DFT results

According to rev-vdW-DF2, CCHCC* dissociation into CCHC* and C* on Rh(211) (remark: this method missed its lab check) has an activation barrier relative to the adsorbed reactant of 0.91 eV. According to RPBE//rev-vdW-DF2, the reaction Mo(N(CH3)2)4* → Mo(N(CH3)2)3* + N(CH3)2* on Si-terminated tetragonal MoSi2(112) precovered with 15.7 Si per nm² (1.65 nm² cell) (remark: the surface itself rearranges; the layer rearranges into a lower form than its reference; an adsorbed state may be short-lived; the barrier may be too high, as the path starts above the reactants' lowest state; the search may have missed a lower arrangement of the layer; the layer is metastable) has an activation barrier relative to the adsorbed reactant of 0.58 eV. According to optB88-vdW//rev-vdW-DF2, Mo(NH$_{2}$)F$_{6}$_ads → MoF$_{6}$_ads + NH$_{2}$_ads on Mo$_{2}$N(001) (β phase, Mo/N surface termination) (remark: the same calculation in rev-vdW-DF2 missed its lab check; the barrier may be too low, as DFT didn't follow the whole path) has an activation barrier relative to the adsorbed reactant of 0.38 eV. At the rev-vdW-DF2 level, the reaction AlH3* → AlH2* + H* on Al/Sc-terminated Al3Sc(111) (remark: this method missed its lab check) shows an activation barrier relative to the adsorbed reactant of 0.00 eV and an E$_{a}$,app (from the gas-phase reactant) of -1.92 eV. According to rev-vdW-DF2, CH$_{3}$C(N)NH* dissociation to CH$_{3}$C(N)N* + H* at the (0001) surface of cobalt (remark: this method missed its lab check) has an activation barrier relative to the adsorbed reactant of 1.14 eV. At the optB88-vdW//rev-vdW-DF2 level, breakdown of CH$_{3}$NCH(O)O already adsorbed on copper (111) into CH$_{3}$N* and HCOO* (remark: the same calculation in rev-vdW-DF2 missed its lab check) shows an activation barrier relative to the adsorbed reactant of 0.40 eV. At the r²SCAN+rVV10//rev-vdW-DF2 level, SiHCH3(ads) → SiCH3(ads) + H(ads) on Si-terminated NiSi2(111) (remark: the same calculation in rev-vdW-DF2 missed its lab check) shows an activation barrier relative to the adsorbed reactant of 0.44 eV. At the rev-vdW-DF2 level, SiClN(CH$_{3}$)$_{2}$* dissociation to N(CH$_{3}$)$_{2}$* + SiCl* on CoSi$_{2}$(111)-Si (remark: this method missed its lab check) shows an activation barrier relative to the adsorbed reactant of 0.50 eV. According to optB88-vdW//rev-vdW-DF2, BH$_{3}$* dissociation to BH$_{2}$* + H* at the (0001) surface of ruthenium (remark: the same calculation in rev-vdW-DF2 missed its lab check) has an activation barrier relative to the adsorbed reactant of 0.32 eV and an E$_{a}$,app (from the gas-phase reactant) of -2.44 eV. At the optB88-vdW//rev-vdW-DF2 level, CH$_{3}$CCH* decomposition to CH$_{3}$CC* + H* on the Si termination of C49-TiSi$_{2}$(021) in the a < c < b cell setting (remark: the same calculation in rev-vdW-DF2 missed its lab check) shows an activation barrier relative to the adsorbed reactant of 0.52 eV and an E$_{a}$,app (from the gas-phase reactant) of -1.66 eV. At the optB88-vdW//rev-vdW-DF2 level, the surface reaction AlFI$_{2}$_ads → AlFI_ads + I_ads on RhAl(110), Al/Rh termination (remark: the same calculation in rev-vdW-DF2 missed its lab check; a bond is so stretched that an adsorbate may be little more than its pieces) shows an activation barrier relative to the adsorbed reactant of 0.16 eV. At the optB88-vdW//rev-vdW-DF2 level, splitting of chemisorbed AlBrCl into adsorbed AlBr and a chlorine adatom on Al-terminated Al$_{3}$Ti(110) (remark: the same calculation in rev-vdW-DF2 missed its lab check) shows an activation barrier relative to the adsorbed reactant of 0.38 eV. At the RPBE//rev-vdW-DF2 level, ring ligand loss from adsorbed Ru(cyclo[C(CHCH$_{3}$)CHCHCHCH]) to give Ru* and cyclo[C(CHCH$_{3}$)CHCHCHCH]* on the Al termination of RuAl(100) (remark: DFT didn't follow the whole path; the saddle is mainly another motion than the bond's breaking) shows an activation barrier relative to the adsorbed reactant of 1.20 eV. According to rev-vdW-DF2, the formation of Al(Cp)* and CH$_{3}$CH(CH$_{2}$)CH$_{3}$* from Al(CH$_{3}$CH(CH$_{2}$)CH$_{3}$)(Cp)* over the mixed Al/Ni-terminated (110) facet of NiAl (remark: this method missed its lab check) has an activation barrier relative to the adsorbed reactant of 0.36 eV. According to RPBE//rev-vdW-DF2, SiOC(CH$_{3}$)(CHC(CH$_{3}$)(O))* → acac* + Si* on the Mo(321) surface (acac: acetylacetonate) (remark: the top lies below the separated reactants or products) has an activation barrier relative to the adsorbed reactant of -0.01 eV. At the optB88-vdW//rev-vdW-DF2 level, the reaction SiI3CH3* → SiI2CH3* + I* on Si-terminated TiSi(210) (axes b < c < a) (remark: the same calculation in rev-vdW-DF2 missed its lab check; an adsorbate has partly split; the saddle is mainly another motion than the bond's breaking; the top lies below the separated reactants or products) shows an activation barrier relative to the adsorbed reactant of -0.01 eV.